Computed values

We ran DFT (r2SCAN) on Li2IrPtCd2In2 (space group #115) and found that its real dielectric function ε_1(633 nm) is -7.9 and its imaginary dielectric function ε_2(633 nm) is 7.2.

We ran DFT (r2SCAN) on Rh5Ir6Zn (space group #71) and found that its real dielectric function ε_1(633 nm) is -31 and its imaginary dielectric function ε_2(633 nm) is 37.

When Pd3Se (space group #63) is calculated with DFT (r2SCAN), the real dielectric function ε_1(633 nm) is -1.2 and the imaginary dielectric function ε_2(633 nm) is 20.

We ran DFT (r2SCAN) on ZrNbCo (space group #70) and found that its real dielectric function ε_1(633 nm) is -3.9 and its imaginary dielectric function ε_2(633 nm) is 26.

When CaAu6Si2 (space group #123) is calculated with DFT (r2SCAN), the real dielectric function ε_1(633 nm) is -9.1 and the imaginary dielectric function ε_2(633 nm) is 19.

We ran DFT (r2SCAN) on YRh2Zn10 (space group #69) and found that its real dielectric function ε_1(633 nm) is -10 and its imaginary dielectric function ε_2(633 nm) is 15.

When YTi2Pd8 (space group #12) is calculated with DFT (r2SCAN), the real dielectric function ε_1(633 nm) is 5.9 and the imaginary dielectric function ε_2(633 nm) is 24.

When LaCoGaN (space group #129) is calculated with DFT (r2SCAN), the real dielectric function ε_1(633 nm) is -0.50 and the imaginary dielectric function ε_2(633 nm) is 14.

When TaV2Co5 (space group #139) is calculated with DFT (r2SCAN), the real dielectric function ε_1(633 nm) is 9.0 and the imaginary dielectric function ε_2(633 nm) is 29.

We ran DFT (r2SCAN) on MgAu7 (space group #139) and found that its real dielectric function ε_1(633 nm) is -14 and its imaginary dielectric function ε_2(633 nm) is 4.5.

When TiPt2Zn (space group Pmmn) is calculated with DFT (r2SCAN), the real dielectric function ε_1(633 nm) is 2.4 and the imaginary dielectric function ε_2(633 nm) is 25.

We ran DFT (r2SCAN) on BaAuIn2Sn (space group #107) and found that its real dielectric function ε_1(633 nm) is -4.5 and its imaginary dielectric function ε_2(633 nm) is 27.

When VZn (space group P4/mmm) is calculated with DFT (r2SCAN), the real dielectric function ε_1(633 nm) is 20 and the imaginary dielectric function ε_2(633 nm) is 18.

We ran DFT (r2SCAN) on TiCoIrGe (space group #119) and found that its real dielectric function ε_1(633 nm) is 13 and its imaginary dielectric function ε_2(633 nm) is 29.

We ran DFT (r2SCAN) on Zr2TiIr2 (space group #71) and found that its real dielectric function ε_1(633 nm) is 5.5 and its imaginary dielectric function ε_2(633 nm) is 22.

We ran DFT (r2SCAN) on Mg3Ru5P4 (space group #6) and found that its real dielectric function ε_1(633 nm) is 6.9 and its imaginary dielectric function ε_2(633 nm) is 21.

When Ba2CaZn (space group #123) is calculated with DFT (r2SCAN), the real dielectric function ε_1(633 nm) is -7.9 and the imaginary dielectric function ε_2(633 nm) is 7.7.

When Sr3Au9Ga2 (space group #71) is calculated with DFT (r2SCAN), the real dielectric function ε_1(633 nm) is -9.5 and the imaginary dielectric function ε_2(633 nm) is 15.

We ran r2SCAN+rVV10 on Cu2TeBr (space group #99) and found that its real dielectric function ε_1(633 nm) is 1.9 and its imaginary dielectric function ε_2(633 nm) is 2.7.

When WCoB (space group #62) is calculated with DFT (r2SCAN), the real dielectric function ε_1(633 nm) is 4.3 and the imaginary dielectric function ε_2(633 nm) is 32.

When Cu2NiSn (space group #59) is calculated with DFT (r2SCAN), the real dielectric function ε_1(633 nm) is -3.4 and the imaginary dielectric function ε_2(633 nm) is 10.

We ran DFT (r2SCAN) on Cu2Au3Ga (space group #65) and found that its real dielectric function ε_1(633 nm) is -12 and its imaginary dielectric function ε_2(633 nm) is 5.7.

When SmRh3Si2 (space group #191) is calculated with DFT (r2SCAN), the real dielectric function ε_1(633 nm) is 0.55 and the imaginary dielectric function ε_2(633 nm) is 16.

We ran DFT (r2SCAN) on SrMg2InSi (space group I4mm) and found that its real dielectric function ε_1(633 nm) is 2.5 and its imaginary dielectric function ε_2(633 nm) is 24.